Q: What does RPBE//r²SCAN+rVV10 give for the reaction O-WF5* + N2H4 → O-WF4(NHNH2)* + HF (co-reactant's ligand exchange; following O-H* + WF6 → O-WF5* + HF; the grafted W is bonded to one O of the surface) on α-cristobalite SiO2(101) with 4.9 single silanols per nm² (1.63 nm² cell) (remark: not checked against measurements)?
A: The reactant adsorption energy (negative if bound) is -0.17 eV, the reaction energy from separated reactants to separated products is 1.21 eV, the reaction energy for the lowest-energy site found, between separated reactants and separated products is 0.28 eV, the pre-desorption reaction energy, from separated reactants to adsorbed products is 1.28 eV and the energy needed to release the adsorbed product into the gas phase is -0.07 eV.

Task: estimate the DFT-PBEsol result for La–K co-substituted CaTiO3 perovskite, 1 La + 1 K on Ca sites in a 8-f.u. cell (lowest arrangement found, stress-free, space group R3, pseudocubic axes a ≤ b ≤ c, single domain at 0 K and fixed strain) (remark: the same calculation in r2SCAN+rVV10 missed its lab check; the perovskite cell's tilts and polarity may come from its cation order; the cell is polar, so this may be a frozen ferroelectric's response; r2SCAN+rVV10 overestimates undoped CaTiO3's permittivity).
Answer: lowest principal static dielectric constant 49.0, intermediate principal static dielectric constant 143 and largest principal zero-frequency dielectric constant 143

Task: estimate the r²SCAN+rVV10 result for acetic acid adsorbed on β-Si3N4(10-10) with 4.5 NH2 and 4.5 NH per nm² (coverage 0.76 per nm², intact) (remark: not checked against measurements).
Answer: electronic adsorption energy ΔE_ads, exothermic negative -0.98 eV

Q: What does hybrid DFT (HSE06) give for Ta at the Ga position in zinc-blende GaAs (F-43m, #216) (charge +1, spin 1/2, about D2d symmetry, nucleus: As with 3 Ga at 2.48 to 2.50 Å and 1 Ta at 2.50 Å, 2.5 Å from the atom with the most spin, mean of 4 alike)?
A: The ⁷⁵As nuclear quadrupole coupling constant is -73.6 MHz, the EFG asymmetry (V_xx − V_yy)/V_zz is 0.14, the ∫(ρ↑ − ρ↓) dV over the atom's Voronoi cell is 0.004 electrons, the s-orbital spin population in the atom's PAW sphere is -0.002 electrons, the p-projected spin magnetization within the atom's PAW sphere is -0.019 electrons and the d-projected spin magnetization within the atom's PAW sphere is 0.006 electrons.

Q: What does DFT (r2SCAN) give for AlAs (F-43m) with Ge on 3.12% of the Al sites (6.8×10²⁰ cm⁻³) (periodic array of neutral dopants, at the undoped r2SCAN lattice, no spin-orbit coupling) (remark: not checked against measurements)?
A: The valence-band shift ΔE_v relative to the undoped crystal, aligned at the host cores is -0.017 eV, the spectral weight P_Km(k) of the valence band edge state is 100 %, the Ge character of the VBM is 0.7 %, the energy of the minority-spin valence band edge relative to the majority-spin edge is 0.010 eV, the doping-induced conduction band edge shift (aligned at the host cores) is -0.022 eV and the spectral weight P_Km(k) of the conduction band edge state is 99 %.

Task: estimate the r²SCAN ΔSCF on r²SCAN+rVV10 geometries result for a Cl atom (bonded to W) of intact adsorbed WCl5 on uncovered (0001) face of cobalt (coverage 1.19 per nm²) (remark: not checked against measurements; a charge-transfer final state, so the main line may lie higher).
Answer: ΔBE(Cl 2p3/2) vs. Cl bonded to H in HCl(g) (adsorbate-free surface work function Φ added) -4.64 eV and Cl 2p3/2 BE shift due to final-state effects, referenced to Cl bound to H in HCl vapor (WF of the adsorbate-free surface added to the BE) -3.93 eV

Q: What does PBEsol on r²SCAN geometries give for Be at the Au position in AuAl2 (Fm-3m, #225) (rich limits set by the pure elements or spontaneous vacancies, ignoring other compounds) (remark: not checked against measurements)?
A: The defect formation energy of dissolved Be, Au-rich chemical potentials, bulk Be reference is 1.78 eV and the defect formation energy of dissolved Be, Al-rich chemical potentials, bulk Be reference is 0.42 eV.

Task: estimate the optB88-vdW//rev-vdW-DF2 result for breakdown of CCHCHC(O)CCHCHC already adsorbed on platinum (111) into CCHCHCO* and CCHCHC* (remark: the same calculation in rev-vdW-DF2 missed its lab check).
Answer: E_a from the adsorbed reactant 0.94 eV

Task: estimate the hybrid DFT (HSE06) result for a pair made of Y at the Hf position and N at the O position in baddeleyite-type HfO2 (charge -1, spin 1/2, on the O site with 4 Hf at a mean 2.20 Å, about C1 symmetry, nucleus: O with 3 Hf at 2.04 to 2.15 Å, 2.79 Å from the atom with the most spin) (remark: this charge is never the stable one).
Answer: ¹⁷O A-tensor eigenvalue of smallest magnitude -2.81 MHz, ¹⁷O A-tensor eigenvalue of intermediate magnitude -2.95 MHz, ¹⁷O HFC principal value A_ii (greatest in magnitude) -20.3 MHz and core contribution to the ¹⁷O Fermi contact term 4.63 MHz

Task: estimate the RPBE//r²SCAN+rVV10 result for the removal of one surface atom as Ag(g) on silver (111) surface, bare before adsorption, with 10.4 × 10¹⁴ Br atoms/cm² adsorbed (0.86 nm² cell) (remark: not checked against measurements; a rebuilt layer, which a real surface needn't reach; an upper bound).
Answer: lowest removal energy found among the sites, with any ligands supplied by the surface 3.08 eV

Task: estimate the HSE06 on r²SCAN geometries result for the O atom (of those within 4 Å) whose 1s level changes most at an O vacancy holding one H (charge -1; with two electrons trapped on metals) in a-InGaZnO (In:Ga:Zn = 2:1:1) (remark: such values missed their lab check; a learned potential made the glass; most sites may ionize in a larger cell; some sites aren't minima in HSE06; some sites include a lasting rearrangement of the glass; most sites are probably less stable than at charge +1).
Answer: size of the quadrupole coupling C_Q of ¹⁷O, mean over the 5 sites where it's bonded to 3 In 5.64 MHz, unsigned ¹⁷O QCC (C_Q), avg. of the 3 O(3 In, 1 Zn) sites 2.19 MHz and ¹⁷O NQCC magnitude abs(C_Q), averaged over the 5 sites where it is bonded to 1 In, 1 Ga and 1 Zn 4.45 MHz

Q: What does rev-vdW-DF2//r²SCAN+rVV10 give for the reaction O-H* + BCl3 → O-BCl2* + HCl (first ligand exchange) on hydroxylated wurtzite ZnO(10-10), with 3.0 terminal OH, 3.0 bridging OH and 3.0 H2O per nm² (1.34 nm² cell) (remark: not checked against measurements; other bonds change too)?
A: The reactant adsorption energy (negative if bound) is -1.63 eV and the reaction energy from separated reactants to separated products is -0.67 eV.

Q: What does r²SCAN-D4/SMD//B3LYP-D4 give for the aqueous-phase reaction of H3PO4, aided by H3O⁺, with the silicon nitride model compound Si(OH)2F-NHSiH3 to break the Si–N bond (3 further explicit waters, etchant at 1 mol/L, its parts already together, associative path) (remark: this method missed its lab check; the change with temperature is unreliable; ωB97M-V's Si-N barriers are far below those from measured etch rates)?
A: The log10 k (Eyring, per bond, k in s⁻¹, 80 °C, 1 M preassociated etchant) is 6.9 and the log10 k (Eyring, per bond, k in s⁻¹, 160 °C, 1 M preassociated etchant) is 6.1.

Task: estimate the r²SCAN ΔSCF on r²SCAN+rVV10 geometries result for a surface N atom (bonded to 3 Al, and to C of the adsorbate; 0.1 Å above the adsorbate-free surface's top heavy atom) beside reacted Sn(NMe2)4 (split into C4H12N2Sn (on Al and N), C2H6N (on Al and N) and C2H6N (on Al)) on clean AlN(10-10) slab (coverage 0.59 per nm²) (remark: its lab check passed, but had no case like this; other products may be lower).
Answer: N 1s BE (vs. E_vac of the adsorbate-free surface, one-point calibration to experiment) 403.01 eV, XPS chemical shift of N 1s from the substrate component 1.90 eV, initial-state contribution to the substrate-referenced nitrogen 1s binding-energy shift 1.68 eV and relaxation contribution to the N 1s chemical shift with respect to the substrate peak 0.22 eV

Task: estimate the hybrid DFT (HSE06) result for Mg at the Ge position in α-quartz GeO2 (P3121, #152) (net spin 0 μB at charge 0 and 1 μB at charge -1, in a metastable form at charge -1) (remark: it has rearranged away from the named sites; one vibration describes it poorly; from an extrapolated curve; such barriers missed their lab check, and real ones can be far lower).
Answer: non-radiative electron-capture barrier by Marcus theory, starting from charge state 0 0.42 eV and activation barrier for capture of a hole at charge -1, Marcus model 1.11 eV

Q: What does LC-ωPBE-D3(BJ)/SMD//B3LYP-D4 give for the Si–N bond-breaking reaction of the SiCN model cluster Si(CH3)(NH2)2-NHSiH3 with HO2⁻ (O–O bond retained) in water (3 further explicit waters, etchant at 1 mol/L, associative path) (remark: this method missed its lab check)?
A: The Gibbs free energy of the reactant complex relative to the separated reactants at 25 °C is 12.8 kJ mol⁻¹, the ΔG_TS1 relative to the sum of the isolated reactants (Si–O bond making, T = 25 °C) is 44.0 kJ mol⁻¹, the ΔG(INT1, adduct) at 25 °C relative to separated reactants is 44.3 kJ mol⁻¹, the relative free energy of the second transition structure (H transfer) at 25 °C, with the sum of the isolated reactants set to zero is 65.4 kJ mol⁻¹, the ΔG of the second intermediate vs. separated reactants (adduct, 25 °C) is 63.5 kJ mol⁻¹ and the free energy of the product complex with respect to the isolated reactants at 25 °C is -9.9 kJ mol⁻¹.